silicon substituted for carbon near the interface of SiO2 with the (1-100) face of 4H-SiC, 4H-SiC side of interface 2, depth 1.0 Å, site with 4 Si neighbors by hybrid DFT (HSE06) (remark: one site in one model; shallow levels aren't counted) -> stable charge state at the VBM of 4H-SiC 1 e, thermodynamically stable charge state with the Fermi level at the 4H-SiC CBM 0.00 e